First-principles data

formula & space group & case & method & remark & result & measured \\
\hline
full-Heusler GaMnCo2 & - & - & DFT-PBEsol & - & DOS near E_F (about ±0.4 eV) 0.648 states/eV per atom; spin polarization around the Fermi energy 57.01 %; largest atomic spin magnetic moment 2.602 Bohr magnetons & ordered moment = 3 μB (L21, for Mn) \\
argentic oxide & P4_2/mmc & neutral O vacancy defect (Vac_O), supercell of 32 atoms & DFT-r2SCAN & - & DOS near E_F (about ±0.4 eV) 0.398 states/eV per atom & - \\
Zr3LaSi4 & Pm & Nb replacing Zr (Nb_Zr) (site 2 of 3), -0.75% biaxial strain in the (001) plane (indexed on the ordered cell), 16.7% Nb doping & DFT-PBE & - & DOS near E_F (about ±0.4 eV) 0.438 states/eV per atom & - \\
ordered Ta0.5Nb1.5CS2 & - & atomically thin sheet & rev-vdW-DF2 & - & DOS near E_F (about ±0.4 eV) 0.291 states/eV per atom & - \\
MgAl2 & I41/amd & Si substituting for Al, under +1.5% of biaxial strain in the (001) plane, 1 in 16 & DFT-PBE & - & DOS near E_F (about ±0.4 eV) 0.383 states/eV per atom & - \\
ordered Hf0.25Ti0.75N & Cmmm & +1% in-plane biaxial strain, (001)-oriented (pseudocubic {110}) & DFT-r2SCAN & - & DOS near E_F (about ±0.4 eV) 0.415 states/eV per atom & - \\
Rb2SbCl6 & Fm-3m & neutral O interstitial, 36-atom cell & SCAN & doubtful: the average over energy may be far from the value at the Fermi level itself, and can even change the other way & DOS near E_F (about ±0.4 eV) 0.161 states/eV per atom & - \\
B20 BeAu & - & neutral B in an interstitial position (B_i), supercell of 32 atoms & revTPSS & - & DOS near E_F (about ±0.4 eV) 0.152 states/eV per atom & - \\
Re3Al & Cmcm & - & WC & - & DOS near E_F (about ±0.4 eV) 0.665 states/eV per atom & - \\
Al5Cu4Ir & P4/m & neutral Cu vacancy defect (Vac_Cu), supercell of 30 atoms & DFT-PBEsol & - & DOS near E_F (about ±0.4 eV) 0.249 states/eV per atom & - \\
Ag2SrSi2 & I4/mmm & neutral interstitial Si (Si_i), supercell of 25 atoms & DFT-PBEsol & - & DOS near E_F (about ±0.4 eV) 0.255 states/eV per atom & - \\
RhNb & P4/mmm & - & DFT (LDA) & - & DOS near E_F (about ±0.4 eV) 0.883 states/eV per atom & - \\
FeCaOS & P6_3mc & N replacing O (N_O), substitution level 1/8 & DFT-PBEsol & not the ground state; doubtful & DOS near E_F (about ±0.4 eV) 0.593 states/eV per atom; spin polarization around the Fermi energy -63.22 %; total spin moment per cell 23.32 Bohr magnetons; largest atomic spin magnetic moment 2.872 Bohr magnetons & - \\
alpha-moly disilicide & - & - & DFT (LDA) & - & DOS near E_F (about ±0.4 eV) 0.130 states/eV per atom & - \\
hexagonal tantalum heminitride & P-31m & - & DFT-PBEsol & - & DOS near E_F (about ±0.4 eV) 0.358 states/eV per atom & - \\
ordered TaWS3.5Se0.5 & P3m1 & neutral Se-on-S antisite defect (Se_S) (site 7 of 7), supercell of 36 atoms & PBE+D3(BJ) & - & DOS near E_F (about ±0.4 eV) 0.325 states/eV per atom & - \\
perovskite AlTi3C & - & - & optB88-vdW & - & DOS near E_F (about ±0.4 eV) 0.717 states/eV per atom & - \\
ordered Co2Hf0.5Zr0.5Si2 & Cmmm & - & DFT-r2SCAN & - & DOS near E_F (about ±0.4 eV) 0.476 states/eV per atom & - \\
Si2CGe & P3m1 & Ga replacing Si (Ga_Si) (next to 1 Ge and 3 Si), 25% Ga-doped & revPBE & - & DOS near E_F (about ±0.4 eV) 0.182 states/eV per atom & - \\
CuAl & R-3m & - & DFT-PBE & doubtful: the k-mesh, or the interpolation on it, may be too coarse & DOS near E_F (about ±0.4 eV) 0.319 states/eV per atom & - \\
Zr4HfCN4 & C2/m & - & DFT (LDA) & - & DOS near E_F (about ±0.4 eV) 0.281 states/eV per atom & - \\
Ge2InSbTe5 & P3m1 & As replacing Te (As_Te) (site 3 of 5), substitution level 1/20 & DFT-r2SCAN & - & DOS near E_F (about ±0.4 eV) 0.242 states/eV per atom & - \\
palladium disulfide & Pbca & - & DFT (LDA) & doubtful & DOS near E_F (about ±0.4 eV) 0.210 states/eV per atom & - \\
ordered W0.5Mo0.5Si2 & P2_1/m & - & rSCAN & - & DOS near E_F (about ±0.4 eV) 0.099 states/eV per atom & - \\
L12 NbZn3 & Pm-3m & neutral Nb vacancy, 32-atom cell & optB88-vdW & - & DOS near E_F (about ±0.4 eV) 0.419 states/eV per atom & - \\
ordered Zr0.25Ti0.75N & Cmmm & - & rSCAN & - & DOS near E_F (about ±0.4 eV) 0.392 states/eV per atom & - \\
NbTa2C3 & P-3m1 & neutral Nb vacancy defect (Vac_Nb), supercell of 24 atoms & DFT-PBEsol & - & DOS near E_F (about ±0.4 eV) 0.285 states/eV per atom & - \\
Ni2HfSi2 & I4/mmm & Au replacing Ni (Au_Ni), substitution level 1/10 & PW91 & - & DOS near E_F (about ±0.4 eV) 0.488 states/eV per atom & - \\
Al3CuNi2 & P4mm & - & DFT (LDA) & - & DOS near E_F (about ±0.4 eV) 0.321 states/eV per atom & - \\
tantalum(IV) selenide & P6_3/mmc & - & DFT (LDA) & doubtful & DOS near E_F (about ±0.4 eV) 0.650 states/eV per atom & - \\
TiZr2WN4 & P4/mmm & - & DFT-PBEsol & - & DOS near E_F (about ±0.4 eV) 0.482 states/eV per atom & - \\
ordered NbMoS0.5Se3.5 & P3m1 & Te replacing Se (Te_Se) (site 5 of 7), substitution level 1/21 & GFN1-xTB (tight binding) & - & DOS near E_F (about ±0.4 eV) 0.527 states/eV per atom & - \\